| compound | space group | theory | formation energy [eV/atom] |
|---|---|---|---|
| ScZn$_2$BiO$_6$ | R3 | PBEsol | -1.78 |